Computed values

Q: What does DFT-PBE give for a (001) film of ScAg2 (about 14 Å thick)?
A: The WF is 4.43 eV.

Q: What does DFT-PBEsol give for the (11-20) Co3Ge2 surface (space group No. 187) (slab thickness = 3.9 Å)?
A: The WF is 4.82 eV.

Q: What does DFT (r2SCAN) give for the (100) HfZrTi4N6 surface (space group No. 12) (slab thickness = 9.2 Å)?
A: The WF is 3.23 eV.

Task: estimate the DFT-PBEsol result for the (110) TiGeSi surface (space group No. 22) (slab thickness = 6.3 Å).
Answer: WF 4.69 eV

Task: estimate the DFT-PBEsol result for a (101) surface slab of Hg (ca. 12 Å thick, outermost mercury exchanged for cadmium).
Answer: WF 4.21 eV

Task: estimate the DFT (r2SCAN) result for the (001) Hf2TaC3 surface (space group No. 71) (slab thickness = 14.5 Å).
Answer: WF 3.19 eV

Task: estimate the DFT (r2SCAN) result for the (001) surface of Ir2Al9 (space group P21/c) (8.7 Å film).
Answer: WF 4.43 eV

Task: estimate the DFT-PBE result for the (10-10) surface of TiS (space group P63/mmc) (11.3 Å film).
Answer: WF 3.96 eV